DFT results

DFT (HSE06) predicts that FeMn2O3 in I-4m2, tetragonal (start: HSE06) has an Eg (HSE06 starting point for G₀W₀) of 0.87 eV.
DFT (HSE06) predicts that Mg6VO7 in R-3 (start: HSE06) has an Eg (HSE06 starting point for G₀W₀) of 3.31 eV.